Calculated properties

r²SCAN+rVV10 predicts that Li2TlBiBr6 (space group #148) has a VB1–VB2 splitting of 0.86 eV. r2SCAN predicts that K6U5O15(AsO4)2 (space group #14) has a VB1–VB2 splitting of 0.00 eV. r2SCAN gives Sn2O(CN2) (space group #56) a VB1–VB2 splitting of 0.50 eV. r2SCAN predicts that Sr2BiInO6 (space group #201) has a VB1–VB2 splitting of 0.00 eV. r2SCAN predicts that MgZn(SO4)2 (space group #14) has a VB1–VB2 splitting of 0.00 eV. r²SCAN+rVV10 gives Cs2Hg3I8 (space group #8) a VB1–VB2 splitting of 0.03 eV. r²SCAN+rVV10 predicts that NaLiB2N2H10 (space group #2) has a VB1–VB2 splitting of 0.01 eV. r²SCAN+rVV10 gives NaLiHfBr6 (space group P-31c) a VB1–VB2 splitting of 0.00 eV. r²SCAN+rVV10 gives cyclotriborazane (B3N3H12) a VB1–VB2 splitting of 0.00 eV. r2SCAN gives Ca5Ta4O15 (space group #165) a VB1–VB2 splitting of 0.00 eV. r²SCAN+rVV10 predicts that Ba2OTe (space group #129) has a VB1–VB2 splitting of 0.00 eV. r²SCAN+rVV10 predicts that Na2ZrSb2Se6 (space group C2/m) has a VB1–VB2 splitting of 1.04 eV. r²SCAN+rVV10 predicts that C5H6BiCl4N (space group #9) has a VB1–VB2 splitting of 0.00 eV. r²SCAN+rVV10 gives YSb3S6 (space group P21/m) a VB1–VB2 splitting of 0.31 eV. r2SCAN gives zircon-type LuVO4 (space group I41/amd) a VB1–VB2 splitting of 0.03 eV. r²SCAN+rVV10 predicts that LiCaBi (space group #62) has a VB1–VB2 splitting of 0.15 eV. r2SCAN predicts that La3Ga5O12 (space group #230) has a VB1–VB2 splitting of 0.01 eV. r²SCAN+rVV10 gives C9H7AgN2 (space group P21) a VB1–VB2 splitting of 0.00 eV. r2SCAN predicts that CeAgVO5 (space group #15) has a VB1–VB2 splitting of 0.00 eV. r2SCAN gives KBiTe2O8 (space group #15) a VB1–VB2 splitting of 0.53 eV. r²SCAN+rVV10 gives Cu2WTe4 (space group #121) a VB1–VB2 splitting of 0.00 eV. r2SCAN predicts that Sr2YSbO6 (space group #225) has a VB1–VB2 splitting of 0.00 eV. r2SCAN predicts that Li2BaAsP (space group I4mm) has a VB1–VB2 splitting of 0.00 eV. r²SCAN+rVV10 gives C12H9Cl4NO (space group #2) a VB1–VB2 splitting of 0.06 eV.